DFT results

1. hexagonal ScAgGa intermetallic in P-6m2, No. 187: PBEsol orientation-averaged ρλ product 10.13 10⁻¹⁶ Ω m², resistivity–mean free path product in the basal plane 15.39 10⁻¹⁶ Ω m², ρλ along the c-axis 6.016 10⁻¹⁶ Ω m², polycrystalline Poisson's ratio ν (Hill average) 0.273, v_L (polycrystal) 4.879 km/s, isotropic aggregate V_S 2.724 km/s
2. pyrite-type NiS2: LAK DOS within ~0.4 eV of E_F 0.758 states/eV per atom
3. trigonal barium strontium niobium oxide (Ba3SrNb2O9) in P-3m1, No. 164, biaxial ε_∥ = +2.4%, (0001) plane: PBEsol (remark: without LO-TO splitting) ω_max(Γ) 809 cm^-1
4. Zn2HfSnO6 in P21/c: PBEsol atomic volume 11.1 Å^3/atom
5. tetragonal sodium chloride (NaCl2) in I4/mmm, No. 139: RS-DDH+SOC theoretical energy gap 6.00 eV
6. orthorhombic TiNb intermetallic in Cmmm, No. 65: HSE06 DOS within ~0.2 eV of E_F 1.557 states/eV per atom, mean Fermi speed 4.643 10⁵ m/s
7. rhombohedral sodium barium arsenide (Na4BaAs2) in R-3m, No. 166: PET-OMat-S+D3(BJ) (machine-learned potential) lowest ω_opt(Γ) (< 0 if imaginary) 66.33 cm^-1
8. Pd5Sn in C2/m: PET-MAD-S 1.6 (machine-learned potential) (remark: without LO-TO splitting) ω_max(Γ) 200 cm^-1